Q: What does r²SCAN give for Heusler ScCu₂Ga?
A: The magnetic moment is 0.00 μB/atom.

Task: estimate the r²SCAN result for CaCu₄Al₆ (No. 187).
Answer: shear modulus 51 GPa and Young's modulus 130 GPa

Q: What does r²SCAN give for the (102) surface of PdZnIn (Pnma)?
A: The surface energy is 0.97 J/m2.

Task: estimate the HSE result for CaAg₂Te₂ (No. 164).
Answer: calculated band gap 1.80 eV

Q: What does r2SCAN+U give for Co8InO4(PO4)3F4 (P1)?
A: The calculated band gap is 0.96 eV.

Task: estimate the r2SCAN+rVV10 result for YVB4 (Pbam).
Answer: density 5.09 g/cm³, energy above competing phases -22 meV/atom, cohesive energy 6.53 eV/atom and states at Fermi level 0.17 per eV per atom

Q: What does HSE give for Sr₂La₂O₅ (No. 9)?
A: The calculated least direct gap is 5.46 eV, the density is 6.28 g/cm³ and the energy above competing phases is 102 meV/atom.

Q: What does r²SCAN give for LaHf₃N₅ (No. 63)?
A: The calculated band gap is 0.45 eV.